{"formula": "Rb₂TeF₄Br₂", "sg": "I4/mmm", "xc": "PBEsol+D3(BJ)", "average ε∞": 2.986, "long-wavelength refractive index n∞ averaged over polarisation directions": 1.728, "birefringence (ne − no)": 0.525}
{"formula": "TaNi", "sg": "P4/nmm", "case": "+0.75% biaxial strain in the (001) plane", "xc": "PBEsol+DMFT", "maximum long-time d-shell magnetic moment in the paramagnetic phase [μB]": 0.039, "instantaneous d-shell moment (maximum over sites) [μB]": 1.042, "ratio of the quasiparticle effective mass to the band mass": 1.108}